Simulation summary

crystal  case  theory  remark  log10(r$_{net}$ / s⁻¹) per site at 150 °C, competing reactions neglected  log10(r$_{net}$ / s⁻¹) per site at 250 °C, competing reactions neglected  log10(r$_{net}$ / s⁻¹) per site at 350 °C, competing reactions neglected
a-HfO$_2$ (6.7 OH/nm²)  reaction O-H* + HfCpCl3 → O-HfCl3* + CpH (HfCpCl3 = trichloro(cyclopentadienyl)hafnium) at a full inhibitor layer of acetic acid (bound by AcOH + OH* → C2H3O2* + H2O; 6.7 per nm²), less one molecule per cell,, lateral cell area 1.19 nm², under 10 Pa of gas  transition-state theory on HSE06-D3(BJ)//r2SCAN+rVV10  not checked against measurements; a lower path may exist; a surface atom is drawn up, over an unknown barrier; an unconfirmed saddle; one patch of a glass that a learned potential made; the top may be a constrained point on the way into the layer; with estimated vibrations  -10.4  -7.9  -6.9